ordered Cd$_{0.25}$Zn$_{0.75}$S$_{0.5}$Te$_{0.5}$ (space group Cm, no. 8), Ag at the Zn position (site 6 of 6), 1 out of 12
functional: HSE06
computed largest gap near E$_{F}$: 1.112 eV
computed electronic gap between occupied and empty levels: 0.000 eV